Compound & Space group & Case & Functional & Remark & Result \\
\hline
the reaction Cu(acac)2(g) → Cu(s) + 3/2 Hacac(g) + 1/2 CH2CO(g) + 1/2 C2H2(g) + 1/2 CO(g) & - & Hacac: acetylacetone (enol), acac: acetylacetonate & r2SCAN+rVV10//rev-vdW-DF2 & this method missed its lab check, putting depositions too far uphill & electronic reaction energy 2.09 eV; reaction free energy with each gas at 1 bar (200 °C) 0.34 eV; reaction free energy with each gas at 1 bar (300 °C) 0.02 eV; reaction free energy with each gas at 1 bar (400 °C) -0.30 eV \\
Ir1 O2 & #136 & cobalt diffusion via vacancies, on Ir's site, paired with a vacancy of Ir & HSE06 on r2SCAN geometries & a hybrid on so coarse a k-mesh is unreliable in a metal & magnetic moment of Co (in the lowest state) 3.13 μB \\
diamond cubic Si & Fd-3m & Al on Si's site next to Pt on Si's site, net spin 0 μB at charge +1 and 1 μB at charge 0 & DD-r2SCAN & such values missed their lab check & vertical emission energy if radiative (electron capture at charge +1) 0.70 eV; vertical photoionization energy (electron release from charge 0) 0.95 eV; vertical emission energy if radiative (hole capture at charge 0) 0.20 eV; vertical photoionization energy (hole release from charge +1) 0.45 eV \\
EtSH adsorbed on fluorinated hexagonal La2O3(0001), with 15.0 F per nm² & - & coverage 0.83 per nm², intact & r2SCAN+rVV10 & one of several forms of this termination; the surface is metastable, as it has a lower form & deformation energy of the surface 0.06 eV; deformation energy of the adsorbate 0.00 eV; interaction energy of the deformed adsorbate and surface -0.78 eV; nonlocal dispersion term of the adsorption energy -0.21 eV \\
amorphous In-Ga-O with In:Ga = 1:5 & - & O atom (neighbours Ga at 1.82 Å (which has 4 O), Ga at 1.86 Å (4 O), In at 2.23 Å (6 O)), defect-free, quenched sample 3, 1 eV broadening, energy scale calibrated to ZnO's measured peak & r2SCAN with half a core hole & not checked against measurements; a learned potential made the glass & peak cross-section of the O K-edge absorption (1st of 4 peaks) 1.15 Mb; peak cross-section of the O K-edge absorption (2nd of 4 peaks) 1.20 Mb; peak cross-section of the O K-edge absorption (3rd of 4 peaks) 0.94 Mb; peak cross-section of the O K-edge absorption (4th of 4 peaks) 0.39 Mb \\
Ni1 Si1 & #62 & one P atom captured by the Si monovacancy & r2SCAN+rVV10 on rescaled r2SCAN geometries & not checked against measurements; the lowest interstitial has a host atom off its site, which may take a high barrier to reach; in the undisturbed crystal it would dissolve less, bind to vacancies much more strongly and perhaps move faster & log10 of the vacancies per host atom needed to trap half of the P (100 °C) -59.9; log10 of the vacancies per host atom needed to trap half of the P (400 °C) -33.2; log10 of the vacancies per host atom needed to trap half of the P (800 °C) -20.8 \\
clean (2×2)-reconstructed InP(111)A surface & - & reaction Ga(C2H5)3(g) → Ga(C2H5)2* + C2H5* (dissociative adsorption; Ga(C2H5)2 goes to the P atom and C2H5 to the In atom) at two bonded surface atoms (bare In and bare P), 1.80 nm² cell & r2SCAN+rVV10 & this method missed its lab check on barriers & activation barrier (from the adsorbed state) 0.11 eV; transition-state energy (relative to the separated reactants) -0.90 eV; reverse barrier 0.73 eV; overall barrier (largest rise from any state to a later one) 0.11 eV \\
reaction Rh(C2H4)2(acac)* → Rh(C2H4)2* + acac* on Rh(111) precovered with 10.2 Si per nm² & - & 1.57 nm² cell, acac: acetylacetonate & harmonic transition-state theory on rev-vdW-DF2 & this method missed its lab check on clean surfaces' barriers; the surface itself rearranges; a bond is so stretched that an adsorbate may be little more than its pieces; an adsorbed state may be short-lived; the saddle has no imaginary mode on a rigid slab; may be too fast, as any rise to the separated fragments isn't counted & log10 of the forward rate constant in s⁻¹ (200 °C) 12.1; log10 of the forward rate constant in s⁻¹ (300 °C) 12.2; log10 of the forward rate constant in s⁻¹ (400 °C) 12.3 \\
isolated Pd adatom at the A step of stepped Ag(111) (square microfacet) & - & - & r2SCAN+rVV10 & this method missed its lab check on barriers & hopping barrier on the upper terrace 0.068 eV; hopping barrier along the step's foot 0.453 eV; barrier for descending the step by a hop, from its upper edge 0.761 eV; Ehrlich-Schwoebel barrier by a hop (descent saddle less terrace saddle) 0.679 eV; barrier for descending the step by exchange, from its upper edge 0.166 eV; Ehrlich-Schwoebel barrier by exchange (descent saddle less terrace saddle) 0.084 eV \\
wurtzite AlN & - & manganese at the aluminum position, charge -1, spin 5/2, about C3v symmetry, nucleus: Mn with 4 N at 2.06 to 2.08 Å, part of the defect and with the most spin & r2SCAN on HSE06 geometries & not checked against measurements & quadrupole coupling eQVzz/h of ⁵⁵Mn 6.29 MHz \\
monoclinic ZrO$_2$ & #14 & aluminum at the zirconium position adjacent to nitrogen at the oxygen position, charge +1, spin 1/2, on the O site with 3 Zr at a mean 2.09 Å, about C1 symmetry, nucleus: Zr with 7 O at 2.01 to 2.37 Å, 2.97 Å from the atom with the most spin & HSE06 & this charge is never the stable one & quadrupole coupling eQVzz/h of ⁹¹Zr -39.0 MHz; field-gradient asymmetry η 0.30; net spin on the atom (in its Voronoi cell) 0.005 electrons; net s spin on the atom (in its PAW sphere) 0.001 electrons; net p spin on the atom (in its PAW sphere) 0.001 electrons; net d spin on the atom (in its PAW sphere) 0.002 electrons \\
MgO & Fm-3m & Co on Mg's site, net spin 2 μB at charge +1 and 3 μB at charge 0, in a metastable form at charge +1 & r²SCAN & a lower electronic state was found; such values missed their lab check & emission width at 0 K (electron capture at charge +1) 0.75 eV \\